DFT results

At the mTASK level, Sr2GaNbO6 [I4/m] (remark: doubtful) shows a conduction-band effective mass of 1.56 m_e.